Computed values

With r²SCAN+SOC, we obtain for the indium gallium arsenide In3GaAs4 (space group Pmm2, no. 25) a volume of 26.9 Å³/atom.
Calculations on MoPt2Ni (space group P4/mmm) with r2SCAN yield a volume of 14.1 Å³/atom.